DFT results

formula	symmetry	theory	result
orthorhombic PaMnCsSe3	Cmcm	r²SCAN+rVV10	m(Mn) 3.86 μ_B; m(Pa) -1.05 μ_B
cubic UPa3Cs4O12	Im-3m	DFT-r2SCAN	m(U) 0.93 μ_B
monoclinic V2CrNa2Se6	C2/m	DFT-r2SCAN	m(Cr) 2.91 μ_B; m(V) 1.69 μ_B
orthorhombic Ga2Sc3Y	Pmc2_1	DFT-r2SCAN	m(Y) 0.21 μ_B
orthorhombic MnCu2O4	Fddd	r²SCAN+U	m(Cu) 0.35 μ_B; m(Mn) 3.41 μ_B; m(O) 0.05 μ_B
Cs2RhBr4F2	I4/mmm	r²SCAN+rVV10	m(Rh) 0.58 μ_B; m(F) 0.07 μ_B
tetragonal FeMnSi2	P4/mmm	DFT-r2SCAN	m(Mn) 0.80 μ_B; m(Fe) -0.09 μ_B
hexagonal TlZnGd	P6_3/mmc	DFT-r2SCAN	m(Gd) 7.27 μ_B
monoclinic ULi2Se3	C2/m	DFT-r2SCAN	m(U) 2.02 μ_B
monoclinic AuPt6Fe2	C2/m	DFT-r2SCAN	m(Fe) 3.49 μ_B; m(Au) 0.07 μ_B
W3Co3C	Fd-3m	DFT-r2SCAN	m(W) 0.04 μ_B
monoclinic GdLi3At6	C2	r²SCAN+rVV10	m(Gd) 7.02 μ_B
tetragonal TiCrGaO6	P4_2nm	r²SCAN+U	m(Cr) 1.11 μ_B
monoclinic C12H12CuN2O6S	C2/c	r²SCAN+rVV10	m(N) 0.05 μ_B; m(Cu) 0.69 μ_B
triclinic C20H24CoN14O4	P-1	r²SCAN+rVV10	m(Co) 2.59 μ_B
tetragonal Mn4CrV3	P4/mmm	DFT-r2SCAN	m(Cr) -2.97 μ_B